DFT results

compound	space group	system	functional	theoretical band-gap energy [eV]
MnPd$_{4}$Pt	C2/m	+3% biaxial strain in the (001) plane, other dimensions held	HSE06	0.00
CaH$_{2}$	Fm$\bar{3}$m	+1% biaxial strain in the (001) plane	HSE06	1.12
Fe$_{2}$As$_{2}$N$_{3}$Br$_{3}$	P1	-	TPSSh	1.11
Ba$_{3}$FeSn$_{2}$O$_{9}$	P$\bar{3}$m1	-0.8% uniaxial strain along [11-20]	HSE06	0.00
BiSO	I4/mmm	-	rSCAN	0.59
BaNbAs$_{2}$	R$\bar{3}$m	-	HSE06	0.00
C$_{7}$H$_{3}$F$_{2}$Sb	P2$_{1}$/m	-	SCAN+rVV10	0.00
ordered W$_{0.25}$Mo$_{0.75}$S$_{1.5}$Se$_{0.5}$	Imm2	at 2 GPa	LDA (VWN)	0.69